Calculated properties

Q: What does HSE06-D3(BJ) on r²SCAN+rVV10 geometries give for a heterostructure of monolayer PtS₂ on polar monolayer α-In₂Se₃ (2×2 on √3×√3 cells, rotated by 30°, the polar layer strained to fit, the polar layer's dipole away from PtS2, which lies on its sixfold side) (remark: not checked against measurements)?
A: The electrostatic potential step (vacuum above minus below) is -1.379 V.

Q: What does HSE06-D3(BJ) on r²SCAN+rVV10 geometries give for monolayer WS2 on a polar monolayer of CuBiP2S6 (2×2 on 1×1 cells, the polar layer strained to fit, the polar layer's dipole towards WS2, which lies on its side with the Cu) (remark: not checked against measurements)?
A: The electrostatic potential step (vacuum above minus below) is 0.275 V.